Q: What does DFT (PBEsol) give for the (11-20) surface plane of InGaNSb [R3m] (slab thickness = 9.7 Å)?
A: The mean NN distance is 2.145 Å, the slab thickness between the outermost nuclei is 9.005 Å and the shortest interatomic distance d_min is 1.848 Å.

Q: What does DFT-LDA give for the (10-10) surface plane of AuAgSn2 [P-3m1] (slab thickness = 14.9 Å)?
A: The mean NN distance is 2.750 Å, the slab thickness between the outermost nuclei is 13.20 Å and the shortest interatomic distance d_min is 2.724 Å.

Q: What does DFT (PBEsol) give for the (11-20) surface plane of alpha-sodium cobalt oxide (slab thickness = 8.7 Å)?
A: The mean NN distance is 1.974 Å, the slab thickness between the outermost nuclei is 7.897 Å and the shortest interatomic distance d_min is 1.820 Å.

Task: estimate the DFT (r2SCAN) result for the (11-20) surface of Ti4CN3 [R-3m] (7.5 Å film).
Answer: mean NN distance 2.031 Å, slab thickness between the outermost nuclei 6.112 Å and shortest interatomic distance d_min 1.975 Å